corundum-type In₂O₃, biaxial ε∥ = -1.5%, (0001) plane
functional: DFT (PBEsol)
remark: doubtful
harmonic mean of the directional hole effective masses: 1.334 mₑ

hexagonal WMoSe₂Te₂ (#187)
functional: PBE+D3(BJ)
harmonic mean of the directional hole effective masses: 0.769 mₑ

orthorhombic Sc₆InAlN₈ (#47), uniaxially strained by +1.5% along [100], zero transverse strain
functional: DFT (PBE)
harmonic mean of the directional hole effective masses: 0.369 mₑ
strain energy per atom: 3.001 meV atom⁻¹
stress along the uniaxial loading direction (positive for tension): 5.816 GPa

monoclinic In₂GeSiO₇ (#8), biaxial ε∥ = +1.5%, (001) plane
functional: r2SCAN meta-GGA
remark: doubtful
harmonic mean of the directional hole effective masses: 1.755 mₑ

ReO3-type WO₃
functional: DFT (PBEsol)
remark: doubtful
harmonic mean of the directional hole effective masses: 1.691 mₑ

Ga3AlAs3Sb (Amm2)
functional: r²SCAN+D4
harmonic mean of the directional hole effective masses: 0.134 mₑ

Sr2SbTaO6 (I4/m)
functional: r2SCAN meta-GGA
harmonic mean of the directional hole effective masses: 0.372 mₑ

cerussite (PbCO3) (Pnma), -1% biaxial strain in the (001) plane
functional: r²SCAN+rVV10
harmonic mean of the directional hole effective masses: 1.620 mₑ
strain energy per atom: 0.738 meV atom⁻¹
mean biaxial stress (tension positive): -0.860 GPa

monoclinic LiNbO₃ (#12)
functional: DFT (PBEsol)
harmonic mean of the directional hole effective masses: 1.458 mₑ

orthorhombic Al₂AsSb (#25)
functional: r2SCAN meta-GGA
harmonic mean of the directional hole effective masses: 0.236 mₑ

hexagonal Sc₃AlN₄ (#187)
functional: DFT-LDA
harmonic mean of the directional hole effective masses: 0.373 mₑ

rhombohedral LaPb₂TaO₆ (#146), R3 configuration, 59% heteroatomic pairs
functional: DFT (PBE)
harmonic mean of the directional hole effective masses: 1.413 mₑ
ΔE relative to the R3̄ ordered structure (73% unlike pairs): 18.05 meV atom⁻¹

monoclinic ZnSc₂Se₂Te₂ (#5)
functional: DFT (PBEsol)
harmonic mean of the directional hole effective masses: 1.422 mₑ

tetragonal SrCdAsF (#129)
functional: DFT-LDA
harmonic mean of the directional hole effective masses: 0.303 mₑ

tetragonal HfTiO₄ (#113), +0.5% uniaxial deformation along [100]
functional: r2SCAN meta-GGA
harmonic mean of the directional hole effective masses: 2.355 mₑ

trigonal Cd₂HgF₆ (#164), biaxial ε∥ = +3%, (0001) plane
functional: DFT-LDA
remark: doubtful
harmonic mean of the directional hole effective masses: 8.486 mₑ

Cd5Se2Te3 (I-4m2), at 4 GPa
functional: DFT (PBEsol)
harmonic mean of the directional hole effective masses: 0.171 mₑ

orthorhombic Ge₃TiO₈ (#71), at the lattice parameters of Ge₃SiO₈
functional: DFT (PBE)
harmonic mean of the directional hole effective masses: 1.417 mₑ

B1 LiCl
functional: SCAN
remark: doubtful
harmonic mean of the directional hole effective masses: 1.171 mₑ

rhombohedral InBGaAl₂N₅ (#160)
functional: optB88-vdW
harmonic mean of the directional hole effective masses: 0.670 mₑ

zinc blende AlP (#216), biaxially strained by +1.6% in the (110) plane, cell otherwise fixed
functional: DFT (PBE)
harmonic mean of the directional hole effective masses: 0.337 mₑ
strain energy per atom: 6.359 meV atom⁻¹
mean biaxial stress (tension positive): 3.023 GPa

AsSbSeTe₂, nanosheet
functional: DFT (PBE)
harmonic mean of the directional hole effective masses: 0.339 mₑ

ScAlN2 (P4/mmm)
functional: DFT-LDA
harmonic mean of the directional hole effective masses: 0.271 mₑ

monoclinic Cd₅ZnS₅Se (#3), +3% uniaxial deformation along [001]
functional: r2SCAN meta-GGA
harmonic mean of the directional hole effective masses: 0.343 mₑ
strain energy per atom: 2.363 meV atom⁻¹
stress along the uniaxial loading direction (positive for tension): 1.131 GPa

monoclinic Ge₃Sn₃N₈ (#6)
functional: DFT (PBEsol)
remark: doubtful
harmonic mean of the directional hole effective masses: 2.099 mₑ

monoclinic KLaZrTiO₆ (#10)
functional: PBE+U
remark: doubtful
harmonic mean of the directional hole effective masses: 1.426 mₑ

tetragonal Ca₂ZnN₂ (#139), biaxially strained by +2.4% in the (001) plane, cell otherwise fixed
functional: GLLB-SC
harmonic mean of the directional hole effective masses: 1.017 mₑ

Cd4Al6O12S (I-43m), -2% uniaxial strain along [111]
functional: DFT (PBE)
remark: doubtful
harmonic mean of the directional hole effective masses: 5.715 mₑ

tetragonal TiO₂ (#137), P = 8 GPa
functional: GFN1-xTB (tight binding)
remark: doubtful: it relaxed to a cell whose proportions differ from the given one's by over 8%
harmonic mean of the directional hole effective masses: 1.875 mₑ
experiment: TiO2 (anatase, I41/amd) at ambient pressure: hole mass 0.8 m_e (298 K)

rhombohedral ScLuO₃ (#146)
functional: r2SCAN meta-GGA
harmonic mean of the directional hole effective masses: 1.381 mₑ
relative energy E_rel (reference: R32 ordering): -11.09 meV atom⁻¹

monoclinic Zn₂ZrTiO₆ (#12)
functional: DFT (PBE)
harmonic mean of the directional hole effective masses: 0.891 mₑ

β-GaAlO3 (C2/m), -1.5% uniaxial strain along [010]
functional: DFT (PBEsol)
harmonic mean of the directional hole effective masses: 4.103 mₑ